| formula | space group | method | result |
|---|---|---|---|
| Ga2TeSe2 | Cc | HSE | calculated band gap 1.3 eV |
| Os2MgO6 | #146 | HSE | atomic volume 11 A^3/atom |